compound & symmetry & method & lattice constant a [Å] & lattice constant c [Å] & density [g/cm³] & mean distance to the nearest neighbour [Å] & shortest distance from O to its first shell of neighbours [Å] & longest distance from O to its first shell of neighbours [Å] \\
\hline
cadmium manganese oxide (CdMnO$_2$) & R-3m, No. 166 & PBE & 3.264 & 16.06 & 6.700 & 2.274 & 2.234 & 2.395 \\